Calculations on PbSi7 (lead silicide) [#146] with MS-PBEl yield a mean atomic volume of 20.0 Å³/atom.
With BEEF-vdW, we obtain for intermetallic ScPb [#11] a mean atomic volume of 26.1 Å³/atom.
With Stillinger-Weber (force field), we obtain for ordered Cd0.5Hg0.5S0.75Te0.25 [#7] a mean atomic volume of 27.0 Å³/atom.
Calculations on intermetallic Pd2In3 [#164] with BLYP yield a mean atomic volume of 22.9 Å³/atom.
With AM05, we obtain for intermetallic LaCoAl5 [#123] a mean atomic volume of 18.1 Å³/atom.
Calculations on ordered Ta0.5Nb0.5N [#25] with TM yield a mean atomic volume of 10.8 Å³/atom.
Calculations on wurtzite AlP [#186] with PET-MAD-S 1.6 (machine-learned potential) yield a mean atomic volume of 20.6 Å³/atom.
With PET-OMAD-S (machine-learned potential), we obtain for CaTlN [P4/nmm] a mean atomic volume of 18.9 Å³/atom.